DFT (PBEsol) run on Hf3Ta3Ir10 [P2/m] finished: density of states within about 0.4 eV of the Fermi energy = 0.506 states/eV per atom, excess enthalpy over a mechanical mixture of Pbam Hf3Ir5 and Pbam Ta3Ir5 = 6.769 meV atom⁻¹
hybrid DFT (HSE06) run on C2NbV2 [R-3m], neutral C vacancy (Vac(C)), supercell of 35 atoms finished: density of states within about 0.4 eV of the Fermi energy = 0.342 states/eV per atom
OFR2 run on Hf2Pt9Ta [P4/mmm] finished: density of states within about 0.4 eV of the Fermi energy = 0.627 states/eV per atom
DFT (r2SCAN) run on La3Mg4 [I4/mmm], neutral La self-interstitial (La(i)), supercell of 35 atoms finished: density of states within about 0.4 eV of the Fermi energy = 0.836 states/eV per atom
hybrid DFT (HSE06) run on Pd3Ni3GeSi2 [P31m] finished: density of states within about 0.4 eV of the Fermi energy = 0.190 states/eV per atom
DFT (r2SCAN) run on Co9Nb2W [P4/mmm], neutral W vacancy (V(W)), supercell of 48 atoms (remark: doubtful: the average over energy may be far from the value at the Fermi level itself, and can even change the other way) finished: density of states within about 0.4 eV of the Fermi energy = 0.958 states/eV per atom
optB86b-vdW run on dihafnium silicide (Hf2Si) [I4/mcm] finished: density of states within about 0.4 eV of the Fermi energy = 0.463 states/eV per atom
TM run on AgCaCu2Ni2 [Imm2] finished: density of states within about 0.4 eV of the Fermi energy = 0.750 states/eV per atom